an adsorbate layer of NO on Al3Ti(110) with Al termination (1.4 nm² cell) was studied in rev-vdW-DF2 (remark: the surface itself rearranges), where its work function for an areal density of 4.3 adsorbates per nm² equals 4.86 eV.
atomic Cl adlayer on Al/Rh-terminated RhAl(110) (1.01 nm² cell) was studied in rev-vdW-DF2 (remark: at best metastable in rev-vdW-DF2), where its work function for an areal density of 10.9 adsorbates per nm² equals 5.81 eV and its mean Bader charge per adsorbate at 10.9 per nm² equals -0.61 e.
an adlayer of C6H6 on Si/Ti-terminated C54-TiSi2(131) (axes a < b < c) (1.84 nm² cell) was studied in rev-vdW-DF2, where its work function for an areal density of 0.5 adsorbates per nm² equals 4.03 eV, its mean Bader charge per adsorbate at 0.5 per nm² equals -0.34 e, its work function for an areal density of 1.1 adsorbates per nm² equals 3.79 eV, its mean Bader charge per adsorbate at 1.1 per nm² equals -0.37 e, its work function for an areal density of 1.6 adsorbates per nm² equals 3.62 eV and its mean Bader charge per adsorbate at 1.6 per nm² equals -0.29 e.
initially bare Ni(111), after adsorbing 9.6 S per nm² (0.62 nm² cell) was studied in rev-vdW-DF2//r2SCAN+rVV10 (remark: a rebuilt layer, which a real surface needn't reach; its electronic state is in doubt; r2SCAN+rVV10 missed its lab check on level shifts), where its work function equals 5.08 eV and its shift in work function (ΔΦ) caused by the surface modification equals -0.27 eV.
an adlayer of NH on W(110) (1.14 nm² cell) was studied in rev-vdW-DF2, where its work function for an areal density of 12.3 adsorbates per nm² equals 2.55 eV, its mean Bader charge per adsorbate at 12.3 per nm² equals -0.94 e, its work function for an areal density of 14.1 adsorbates per nm² equals 2.33 eV and its mean Bader charge per adsorbate at 14.1 per nm² equals -0.93 e.
Within rev-vdW-DF2//r2SCAN+rVV10, H-covered Cu(111) at a coverage of 27.3 H atoms/nm², starting from the clean surface (0.66 nm² cell) (remark: a rebuilt layer, which a real surface needn't reach; r2SCAN+rVV10 missed its lab check on level shifts) is found to have a work function of 4.84 eV and a shift in work function (ΔΦ) caused by the surface modification of -0.22 eV.
Within rev-vdW-DF2, Cl-covered RuAl(100) surface with Al termination (atomic Cl adlayer) (1.07 nm² cell) (remark: at best metastable in rev-vdW-DF2; a forced packing, past saturation; lies above a mixture of thinner and denser layers in rev-vdW-DF2) is found to have a work function for an areal density of 13.0 adsorbates per nm² of 6.12 eV and a mean Bader charge per adsorbate at 13.0 per nm² of -0.77 e.
Within rev-vdW-DF2, iridium adatoms on the (211) face of iridium (1.09 nm² cell) is found to have a work function for an areal density of 16.4 adsorbates per nm² of 5.54 eV, a mean Bader charge per adsorbate at 16.4 per nm² of -0.04 e, a work function for an areal density of 18.3 adsorbates per nm² of 5.57 eV and a mean Bader charge per adsorbate at 18.3 per nm² of -0.03 e.